Computed values

compound  space group  theory  remark  result
Mg4AgCu  I422  r2SCAN+SOC  -  enthalpy of formation -0.10 eV per atom
MgIn$_3$O  Pm$\bar{3}$m  r²SCAN  without LO-TO splitting  highest phonon wavenumber at q = 0 (without LO–TO splitting) 136 cm^-1